Simulation summary

orthorhombic In$_{4}$NAs$_{3}$ (Pmm2) by r²SCAN -> density of states N(E) averaged over approximately E$_{F}$ ± 0.4 eV 0.047 states/eV per atom
rhombohedral Ag$_{2}$SnGeCl$_{6}$ (R3) by WC -> atomic volume 24.9 Å3/atom
triclinic Sn$_{4}$SiGe$_{3}$Se$_{12}$ (P1) by evGW0@PBEsol -> calculated E$_{g}$ 1.69 eV
monoclinic Sr$_{4}$Ca$_{2}$P$_{3}$At$_{3}$ (C2/m) by GGA-PBEsol -> atomic volume 33.0 Å3/atom
tetragonal MgIn$_{2}$Se$_{4}$ (magnesium indium selenide) (I$\bar{4}$2m), -0.8% biaxial strain in the (110) plane by WC -> atomic volume 27.4 Å3/atom
monoclinic intermetallic Nb$_{6}$Mo (C2/m) by GGA-PBEsol -> Θ$_{D}$ (elastic) 254.2 K
half-Heusler lithium zinc arsenide by GGA-PBEsol -> modulus of rigidity (Hill average) 44.01 GPa, Young's modulus (Voigt–Reuss–Hill average) 106.2 GPa, C$_{11}$ 110.1 GPa, C$_{12}$ 35.63 GPa, C$_{44}$ 49.18 GPa
trigonal zinc niobium fluoride (ZnNbF$_{6}$) (P312) by r²SCAN -> lattice parameter a 4.958 angstrom, c 4.797 angstrom, mass per unit volume 4.427 g/cm³, mean nearest-neighbour distance 1.990 angstrom, minimum first-shell coordination distance d$_{min}$ of Nb 1.985 angstrom, longest Nb–neighbour distance in the first coordination sphere 1.985 angstrom
cubic sodium molybdenum indium fluoride (NaMoIn$_{2}$F$_{6}$) (Fm$\bar{3}$m) by r²SCAN (remark: without LO-TO splitting) -> highest-frequency Γ mode without LO–TO splitting 530 cm^-1
monoclinic rubidium beryllium fluoride (RbBe$_{2}$F$_{5}$) (C2) by PBEsol0 -> calculated E$_{g}$ 10.29 eV
orthorhombic YTeBr (Pmmn), +1% biaxial strain in the (001) plane by evGW0@PBEsol -> calculated E$_{g}$ (direct) 2.762 eV
cubic Li$_{2}$O (lithium oxide) (Fm$\bar{3}$m), +1.5% uniaxial strain along [001] by HSE -> calculated E$_{g}$ 6.60 eV; vs experimental value: unstrained Li2O (Fm-3m): band gap 8.0 eV (single crystal)
monoclinic SrAlSiP$_{3}$ (P2$_{1}$) by r²SCAN (remark: doubtful) -> directionally averaged hole effective mass (harmonic mean) 0.654 m_0
V3Cu2 (I4/mmm) by SevenNet-0 (machine-learned potential) -> lowest ω$_{opt}$(Γ) (< 0 if imaginary) 109.1 cm^-1
Fe3MnB2 (Fmm2) by GGA-PBEsol -> net spin moment 0.90 Bohr magnetons per atom
zinc-blende HgSe (F-43m), -1% biaxial strain in the (111) plane by SCAN -> calculated E$_{g}$ 0.00 eV; vs experimental value: unstrained HgSe (F-43m): band gap 0.0 eV (zero-gap material)